First-principles data

According to r2SCAN, In2RuZr6 in P-62m has a σ_abs/V for a small spherical nanoparticle in water at λ = 400–700 nm of 14 μm²/μm³ and a σ_abs/V for a small spherical nanoparticle in water at λ = 700–1350 nm of 5.7 μm²/μm³.
At the r2SCAN level, GdB4 in P4/mbm shows a σ_abs/V for a small spherical nanoparticle in water at λ = 400–700 nm of 18 μm²/μm³ and a σ_abs/V for a small spherical nanoparticle in water at λ = 700–1350 nm of 8.9 μm²/μm³.
At the r2SCAN level, Mg3Sr5 in P4/mmm shows a σ_abs/V for a small spherical nanoparticle in water at λ = 400–700 nm of 47 μm²/μm³ and a σ_abs/V for a small spherical nanoparticle in water at λ = 700–1350 nm of 6.8 μm²/μm³.
According to r2SCAN, PtIrMg4Ge2 in P-6m2 has a σ_abs/V for a small spherical nanoparticle in water at λ = 400–700 nm of 16 μm²/μm³ and a σ_abs/V for a small spherical nanoparticle in water at λ = 700–1350 nm of 5.2 μm²/μm³.
At the r2SCAN level, SrPd4Ag2 in I4/mmm shows a σ_abs/V for a small spherical nanoparticle in water at λ = 400–700 nm of 20 μm²/μm³ and a σ_abs/V for a small spherical nanoparticle in water at λ = 700–1350 nm of 7.7 μm²/μm³.
At the r2SCAN+rVV10 level, BiTl2SbSe4 in Imma shows a σ_abs/V for a small spherical nanoparticle in water at λ = 400–700 nm of 6.3 μm²/μm³ and a σ_abs/V for a small spherical nanoparticle in water at λ = 700–1350 nm of 1.5 μm²/μm³.
According to r2SCAN, Sn2Au6Ba in P4/mmm has a σ_abs/V for a small spherical nanoparticle in water at λ = 400–700 nm of 16 μm²/μm³ and a σ_abs/V for a small spherical nanoparticle in water at λ = 700–1350 nm of 5.0 μm²/μm³.
According to r2SCAN, Rh9La2B6 in P6/mmm has a σ_abs/V for a small spherical nanoparticle in water at λ = 400–700 nm of 16 μm²/μm³ and a σ_abs/V for a small spherical nanoparticle in water at λ = 700–1350 nm of 5.9 μm²/μm³.
According to r2SCAN, Hf2C in Fd-3m has a σ_abs/V for a small spherical nanoparticle in water at λ = 400–700 nm of 22 μm²/μm³ and a σ_abs/V for a small spherical nanoparticle in water at λ = 700–1350 nm of 5.5 μm²/μm³.
According to r2SCAN, Pd6ScLi5 in Cmmm has a σ_abs/V for a small spherical nanoparticle in water at λ = 400–700 nm of 21 μm²/μm³ and a σ_abs/V for a small spherical nanoparticle in water at λ = 700–1350 nm of 5.8 μm²/μm³.
At the r2SCAN level, ZnNi2P2 in C2/m shows a σ_abs/V for a small spherical nanoparticle in water at λ = 400–700 nm of 14 μm²/μm³ and a σ_abs/V for a small spherical nanoparticle in water at λ = 700–1350 nm of 6.9 μm²/μm³.
At the r2SCAN level, Sn7CuZr10 in P-31m shows a σ_abs/V for a small spherical nanoparticle in water at λ = 400–700 nm of 14 μm²/μm³ and a σ_abs/V for a small spherical nanoparticle in water at λ = 700–1350 nm of 5.5 μm²/μm³.
At the r2SCAN level, Pt2PdMg4 in R-3m shows a σ_abs/V for a small spherical nanoparticle in water at λ = 400–700 nm of 21 μm²/μm³ and a σ_abs/V for a small spherical nanoparticle in water at λ = 700–1350 nm of 3.5 μm²/μm³.
At the r2SCAN level, Ru3MoV4 in Pmmm shows a σ_abs/V for a small spherical nanoparticle in water at λ = 400–700 nm of 7.2 μm²/μm³ and a σ_abs/V for a small spherical nanoparticle in water at λ = 700–1350 nm of 3.1 μm²/μm³.
According to r2SCAN, YRuIrSi2 in I-4m2 has a σ_abs/V for a small spherical nanoparticle in water at λ = 400–700 nm of 19 μm²/μm³ and a σ_abs/V for a small spherical nanoparticle in water at λ = 700–1350 nm of 7.0 μm²/μm³.
According to r2SCAN, Rh5SnSi in P4/mmm has a σ_abs/V for a small spherical nanoparticle in water at λ = 400–700 nm of 13 μm²/μm³ and a σ_abs/V for a small spherical nanoparticle in water at λ = 700–1350 nm of 4.2 μm²/μm³.
According to r2SCAN, Cu4Ca3Si4 in Immm has a σ_abs/V for a small spherical nanoparticle in water at λ = 400–700 nm of 26 μm²/μm³ and a σ_abs/V for a small spherical nanoparticle in water at λ = 700–1350 nm of 9.2 μm²/μm³.
At the r2SCAN level, Sc4SbPSe2 in P2/m shows a σ_abs/V for a small spherical nanoparticle in water at λ = 400–700 nm of 14 μm²/μm³ and a σ_abs/V for a small spherical nanoparticle in water at λ = 700–1350 nm of 12 μm²/μm³.
At the r2SCAN level, Mo14WZr in Cmmm shows a σ_abs/V for a small spherical nanoparticle in water at λ = 400–700 nm of 9.4 μm²/μm³ and a σ_abs/V for a small spherical nanoparticle in water at λ = 700–1350 nm of 4.0 μm²/μm³.
At the r2SCAN level, Cu3CaSe3 in R-3 shows a σ_abs/V for a small spherical nanoparticle in water at λ = 400–700 nm of 2.5 μm²/μm³ and a σ_abs/V for a small spherical nanoparticle in water at λ = 700–1350 nm of 16 μm²/μm³.
At the r2SCAN level, AlPd2Ba2 in C2/c shows a σ_abs/V for a small spherical nanoparticle in water at λ = 400–700 nm of 27 μm²/μm³ and a σ_abs/V for a small spherical nanoparticle in water at λ = 700–1350 nm of 6.3 μm²/μm³.
At the r2SCAN level, Zn12Sm in I4/mmm shows a σ_abs/V for a small spherical nanoparticle in water at λ = 400–700 nm of 8.0 μm²/μm³ and a σ_abs/V for a small spherical nanoparticle in water at λ = 700–1350 nm of 4.0 μm²/μm³.
According to r2SCAN, Mn6RhPt in P4/mmm has a σ_abs/V for a small spherical nanoparticle in water at λ = 400–700 nm of 12 μm²/μm³ and a σ_abs/V for a small spherical nanoparticle in water at λ = 700–1350 nm of 2.9 μm²/μm³.
According to r2SCAN, GeNb3S6 in P63/mcm has a σ_abs/V for a small spherical nanoparticle in water at λ = 400–700 nm of 7.5 μm²/μm³ and a σ_abs/V for a small spherical nanoparticle in water at λ = 700–1350 nm of 1.2 μm²/μm³.
According to r2SCAN, Au3PdBa2Ge4 in P-4m2 has a σ_abs/V for a small spherical nanoparticle in water at λ = 400–700 nm of 24 μm²/μm³ and a σ_abs/V for a small spherical nanoparticle in water at λ = 700–1350 nm of 6.2 μm²/μm³.
At the r2SCAN+rVV10 level, Bi2Pd2La in P4/nmm shows a σ_abs/V for a small spherical nanoparticle in water at λ = 400–700 nm of 19 μm²/μm³ and a σ_abs/V for a small spherical nanoparticle in water at λ = 700–1350 nm of 7.3 μm²/μm³.
At the r2SCAN level, Zn3La2Ge6 in Cmcm shows a σ_abs/V for a small spherical nanoparticle in water at λ = 400–700 nm of 8.8 μm²/μm³ and a σ_abs/V for a small spherical nanoparticle in water at λ = 700–1350 nm of 2.9 μm²/μm³.
According to r2SCAN, In4IrSr in Pmma has a σ_abs/V for a small spherical nanoparticle in water at λ = 400–700 nm of 13 μm²/μm³ and a σ_abs/V for a small spherical nanoparticle in water at λ = 700–1350 nm of 3.3 μm²/μm³.
According to r2SCAN, Al5Au2Sr in Immm has a σ_abs/V for a small spherical nanoparticle in water at λ = 400–700 nm of 9.6 μm²/μm³ and a σ_abs/V for a small spherical nanoparticle in water at λ = 700–1350 nm of 4.9 μm²/μm³.
According to r2SCAN, Pd3Ni3Mo in P63/m has a σ_abs/V for a small spherical nanoparticle in water at λ = 400–700 nm of 9.4 μm²/μm³ and a σ_abs/V for a small spherical nanoparticle in water at λ = 700–1350 nm of 2.7 μm²/μm³.
According to r2SCAN, Ir5La2P3 in Ibam has a σ_abs/V for a small spherical nanoparticle in water at λ = 400–700 nm of 15 μm²/μm³ and a σ_abs/V for a small spherical nanoparticle in water at λ = 700–1350 nm of 5.3 μm²/μm³.
According to r2SCAN, Ni5Sr2Si4 in C2/m has a σ_abs/V for a small spherical nanoparticle in water at λ = 400–700 nm of 26 μm²/μm³ and a σ_abs/V for a small spherical nanoparticle in water at λ = 700–1350 nm of 6.8 μm²/μm³.